When substitutional nitrogen on the oxygen site (N_{O}) (3-fold site) in MgSrS2O8 (R-3, #148) (1 in 24) is calculated with r²SCAN, the total magnetic moment per cell is 1 μB and the largest local spin magnetic moment μ_spin is 0.540 μB. We ran r²SCAN on substitutional cobalt on the gallium site (Co_{Ga}) in 3C-GaP (1 in 27) and found that its total magnetic moment per cell is 2 μB and its largest local spin magnetic moment μ_spin is 1.857 μB. When Mg substituting for Si (site 2 of 2) in SiO2 (P-1) (1 in 12) is calculated with GGA-PBEsol, the total magnetic moment per cell is 2 μB and the largest local spin magnetic moment μ_spin is 0.423 μB. We ran GGA-PBEsol on a neutral native chlorine interstitial (Cl_{i}) in Sn2F3Cl (P213, #198) (24-atom cell) and found that its total magnetic moment per cell is 1 μB and its largest local spin magnetic moment μ_spin is 0.212 μB. We ran GGA-PBEsol on substitutional antimony on the selenium site (Sb_{Se}) (site 7 of 7) in ordered Cd0.5Zn0.5Se0.875Te0.125 (P3m1, #156) (4.76% Sb) (remark: doubtful) and found that its total magnetic moment per cell is 0.101 μB and its largest local spin magnetic moment μ_spin is 0.019 μB. We ran DD-PBE0 on a neutral vacant nickel site (Va_{Ni}) in NiRbBr3 (P63/mmc, #194) (30-atom cell) (remark: not the ground state) and found that its total magnetic moment per cell is 8 μB and its largest local spin magnetic moment μ_spin is 1.562 μB. We ran HLE17 on substitutional cadmium on the titanium site (Cd_{Ti}) in ilmenite-type TiMgO3 (12.5% Cd) and found that its total magnetic moment per cell is 2 μB and its largest local spin magnetic moment μ_spin is 0.423 μB. We ran r²SCAN on a neutral interstitial hydrogen atom (H_{i}) in PaCs2F7 (C2/c, #15) (40-atom cell) and found that its total magnetic moment per cell is 1 μB.